DFT results

According to DFT (r2SCAN), low-density a-InGaZnO₄ (5.53 g/cm³) with interstitial O (charge 0, as a peroxide ion, with O bonded to Ga at 1.87 Å, Zn at 1.95 Å, and O bonded to Zn at 1.96 Å, Zn at 2.19 Å) (remark: a learned potential made the glass) has an internuclear separation of the bonded O–O pair of 1.481 angstrom, a wavenumber of the highest harmonic normal mode of the defect in a frozen host of 874 1/cm and a mean QTAIM charge of those O atoms of -0.71 e.